First-principles data

| formula | system | method | remark | result |
|---|---|---|---|---|
| H/Si(100)-(2×1) (two H per dimer, one on each atom) | one impact of a neutral 50 eV Ar atom, incident at 55° from the normal, on a line that passes 1.74 Å from H 1.4 Å above the top and 0.54 Å from H 1.4 Å above the top, slab at 0 K, depths below the host's highest atom, negative above it | r²SCAN molecular dynamics | one trajectory, not a mean | potential energy change at 175.2 fs 18.10 eV; potential energy change at 215.3 fs 16.25 eV; potential energy change at 296.2 fs 13.50 eV |
| hydroxylated monoclinic HfO2(001), with 7.6 bridging OH per nm², then modified (OH replaced by F: 0.9 per nm²) | recoil ejection of F from the surface, kick along the outward normal to the F atom, which has 2 F-Hf bonds to the surface and lies 0.60 Å below the highest atom, 1.06 nm² cell at 0 K, one trajectory after a recoil of 9.518 eV | r²SCAN molecular dynamics | the fragment may still share charge with the slab where its flight was stopped | potential energy change at 48.25 fs 5.73 eV; potential energy change at 57.25 fs 5.87 eV |